Simulation summary

CDy2O in I4_1/amd, (105) surface by r²SCAN → surface energy γ 1.4 J/m2
LaMgO6RuSr in Pc by r2SCAN, with HSE06's ε∞ → highest Γ-point phonon frequency including LO–TO splitting 741 cm⁻¹, zero-frequency birefringence 0.286
Th2In in I4/mcm by the bands' velocities (r2SCAN, with PBEsol's spin-orbit correction) → Drude plasma energy at the r2SCAN level, with any correction for the spin-orbit interaction 2.91 eV
CrSe3Si in R-3 by r2SCAN+rVV10 → magnetization M 0.0 μB per atom
AgZnGaS3 in Cm by r2SCAN+rVV10 → r2SCAN phonon thermal conductivity in the a direction at 300 K from Boltzmann transport theory 2.51 W m⁻¹ K⁻¹, b-axis lattice thermal conductivity at 300 K from the Boltzmann transport equation with r2SCAN 3.61 W m⁻¹ K⁻¹, lattice thermal conductivity along the c axis at 300 K (BTE, r2SCAN) 2.54 W m⁻¹ K⁻¹, phonon mean free path at 50% cumulative lattice thermal conductivity at 300 K (BTE, r2SCAN) 60.6 nm, Tr(κL)/3 of the isotopically pure material at 300 K (BTE, r2SCAN functional) 2.98 W m⁻¹ K⁻¹, fractional four-phonon contribution to the inverse lifetime of heat-carrying phonons at 300 K from Boltzmann transport theory at the r2SCAN level 28.0 %
Gd3ZnAlS7 in P63 by HSE06 → calculated smallest valence-to-conduction band separation at the same k-point 3.31 eV
Dy2Se2S in Pnma by HSE06 (remark: 4f levels left out) → calculated energy gap 1.1 eV
Mn2O7Y2 in Fd-3m, (211) surface by r²SCAN → ionization potential (IP) 5.2 eV
AlGeO5Y in Pbam by an independent-particle absorption spectrum (r2SCAN, shifted to HSE06's gap) → calculated blueshift of the optical absorption onset from the electronic band gap 0.12 eV, birefringence at 589 nm 0.023
SSc6Se2 in P2_1/c by PBEsol → phonon-limited resistivity along the most conductive direction at 300 K 131.66 micro-ohm cm, resistivity anisotropy ρ_max/ρ_min 1.44, Ziman resistivity ρe-ph at T = 77 K 25.20 micro-ohm cm, temperature coefficient of resistivity (TCR) due to electron-phonon scattering at 300 K 0.362 % per K, electron mean free time in the Drude model at 300 K 10.5 fs, plasma frequency (PBEsol) 1.75 eV
HfZr7 in P-6m2, (11-22) surface by r²SCAN → surface energy γ 2.0 J/m2
Ga2SiTe in I-42d by PBEsol, with HSE06's band energies → electron transport relaxation time τe 50 fs, best-axis electron mobility from a full-matrix-element calculation 330 cm² V⁻¹ s⁻¹, thermopower magnitude at an electron density of 10¹⁸ cm⁻³ from the same model 490 μV/K, n-type density-of-states effective mass from HSE06 bands 1.10 m₀, μe ⊥ c (tetragonal, trigonal or hexagonal) 330 cm² V⁻¹ s⁻¹, product of the electron mobility and the 3/2 power of the relative DOS effective mass 320 cm² V⁻¹ s⁻¹
C2HfTa3 in P-3m1, spin-orbit: if heavy by Eliashberg theory (on r2SCAN's linear response, with PBEsol's spin-orbit correction) → coherence length ξ of the defect-free superconductor from r2SCAN, with any correction for spin-orbit interaction 211 nm, superconducting gap variation across the Fermi surface (r2SCAN, SOC-corrected where applicable) 68 %, λ × mean-squared phonon energy from r2SCAN (SOC correction included, if any) 316 meV²
Ca2O8P2Sr in R-3m by HSE06 (remark: without LO-TO splitting) → highest-frequency Γ mode without LO–TO splitting 1080 cm⁻¹
Cr6Ta7 in R-3m by r2SCAN, with independent particles → thin-film extinction coefficient (k) at λ = 193 nm 2.64, real part of the film's complex refractive index at 193 nm 1.61
BeCu2GeSe4 in I-4, temperature: 300 by r²SCAN → maximum directional lattice thermal conductivity at 300 K from the Boltzmann transport equation with r2SCAN 7.70 W m⁻¹ K⁻¹, Tr(κL)/3 of the isotopically pure material at 300 K (BTE, r2SCAN functional) 7.75 W m⁻¹ K⁻¹, fractional four-phonon contribution to the inverse lifetime of heat-carrying phonons at 300 K from Boltzmann transport theory at the r2SCAN level 13.1 %, phonon mean free path at 50% cumulative lattice thermal conductivity at 300 K (BTE, r2SCAN) 136.0 nm, r2SCAN phonon thermal conductivity in the a direction at 300 K from Boltzmann transport theory 7.62 W m⁻¹ K⁻¹, b-axis lattice thermal conductivity at 300 K from the Boltzmann transport equation with r2SCAN 7.62 W m⁻¹ K⁻¹